First-principles data

Formula & Space group & Case & Theory & net cell magnetic moment change ΔM for one added Te atom [μB] \\
\hline
tetragonal C4GaTi8 & I4/m & interstitial tellurium atom (Te_{i}) & r2SCAN & 0.00 \\